[r²SCAN] tetragonal In₃PtZr₁₂ in P4/mmm: ε2^inter(0.5 eV) = 84, ε2^inter(0.75 eV) = 71, ε2^inter(1 eV) = 54, ε2^inter(1.25 eV) = 40, ε2^inter(1.5 eV) = 30, ε2^inter(2 eV) = 19